## Y2Cr2B3 in C2/m
DFT-HSE06 results
average DOS within approximately ±0.2 eV of the Fermi level: 0.388 states/eV per atom